Calculated properties

Q: What does vdW-DF-C09 give for a Si dopant on a P site (SiP) (site 4 of 6) in AlB<sub>2</sub>P<sub>3</sub> [P3m1] (1 in 18) (remark: doubtful: it includes the strain energy of another functional's geometry)?
A: The substitution energy E<sub>sub</sub> is 1.68 eV.

Task: estimate the rev-vdW-DF2 result for a Pt dopant on a Pd site (PtPd) in RuPdCaGe<sub>2</sub> [I-4m2] (1 in 5) (remark: doubtful: it includes the strain energy of another functional's geometry).
Answer: substitution energy E<sub>sub</sub> -0.23 eV